[r2SCAN+SOC] W5Ta2 (#166), (0001)-oriented surface, film thickness 6.4 Å: density of electronic states g(E) within roughly 0.2 eV on either side of the Fermi level = 0.947 states/eV per atom
[HSE12] Al6Cu3NiCo2 (#1), Mg(Cu) (site 2 of 3), 1/9 substitution: density of electronic states g(E) within roughly 0.4 eV on either side of the Fermi level = 0.159 states/eV per atom, spin polarisation in the vicinity of the Fermi level = -12.80 %, highest spin magnetic moment among all atomic sites = 1.571 μ_B
[PBEsol] Co2Mn5 (#15), (100)-oriented surface, film thickness 10.7 Å (remark: doubtful): calculated energy gap = 0.0 eV
[r2SCAN+rVV10] CrPO5 (#85), 2D slab, number of layers: 1 (remark: doubtful): z_max − z_min of the atomic positions = 5.835 Å